[r2SCAN meta-GGA] NbMoN2 in P-6m2, under 5 GPa pressure: change in cell volume = -1.442 %